* Li16 N8 Nb2 O1 [R-3, #148]: r2SCAN meta-GGA electron polaron mass 1.9 m_0, polaron mass for holes 14 m_0
* Be2Ge2AsP3 [C2], Be migration by the interstitial mechanism, charge: 2, path: the easiest that leads in all three directions: r2SCAN on a learned potential's paths 3D migration barrier 0.48 eV
* NH4CsF2 [Pnma], interstitial F, in equilibrium with the phases into which the crystal would decompose: r2SCAN with HSE06 band edges formation energy at the VBM for charge state +1 0.65 eV
* AuSb2 on Si(111): r2SCAN with HSE06 band edges (remark: this method failed its lab check) Schottky barrier to the valence band 0.44 eV
* Al4 Ir1 La2 Pd3 [P-4m2, #115], 193Ir Mössbauer effect: r2SCAN meta-GGA Ir quadrupole splitting 1.08 mm/s, EFG Vzz (Ir) 7.03 ×10²¹ V/m², asymmetry parameter η of the Ir EFG tensor 0.00
* F6 Ga1 Zn1 [R-3, #148]: r2SCAN shifted to the HSE06 gap optical constant n at 589 nm 1.71
* Fe2NiPd6 [Fmmm]: r2SCAN + SOC magnetocrystalline anisotropy constant 0.024 MJ/m³, magneto-crystalline anisotropy energy E_MCA 0.0062 meV per magnetic atom
* Co1 Ir1 Ni1 V1 [Pmmm, #47], 193Ir Mössbauer effect: r2SCAN meta-GGA Ir quadrupole splitting -1.30 mm/s, EFG Vzz (Ir) -8.40 ×10²¹ V/m², asymmetry parameter η of the Ir EFG tensor 0.09
* Cr1 Cs2 H6 Rb1 [Fm-3m, #225]: r2SCAN + SOC orbital moment μL of Cr with magnetisation parallel to [1 1 −1] -0.019 μB, orbital moment μL of Cr with magnetisation parallel to [1 −1 0] -0.019 μB
* Cl6 Li1 Np1 Rb2 [C2/m, #12]: r2SCAN+rVV10 volume 28.2 Å^3/atom
* W3La/a-SiO2 gate stack: r2SCAN meta-GGA (remark: a learned potential made the glass; the effective work function missed its lab check) unrelaxed work of separation 1.981 J/m²
* R-3m Bi2Te2S(0001) on P21 HfZrO4(001) [ferroelectric hafnia (100)]: r2SCAN+rVV10 with HSE06 band edges (remark: this method missed its lab check) conduction band offset (film relative to the substrate) -2.79 eV